First-principles data

[TASK] N_O near the a-HfO₂/a-In₃GaZn₂O₈ interface, 0.5 Å into the amorphous In3GaZn2O8 from interface 1, at a site bonded to 1 Ga + 1 Hf + 1 Zn (remark: one site in one model; a metastable level in HSE06; the glass itself may hold the carrier; includes a wider rearrangement of the stack; not converged with the cell's size; the same calculation in HSE06 missed its lab check): +3/+2 CTL referenced to the VBM of amorphous In₃GaZn₂O₈ = 1.53 eV, +2/+1 CTL referenced to the VBM of amorphous In₃GaZn₂O₈ = 0.71 eV